DFT results

the bcc Mo(110) / 55.2 O atoms per nm² / bcc Mo(110) junction, listed from the bottom up, close-packed rows parallel
functional: DFT (r2SCAN)
remark: an idealized interface; a lower structure may exist
mean Bader charge of the interlayer's O atoms: -1.10 e
shortest O-Mo distance: 1.77 Å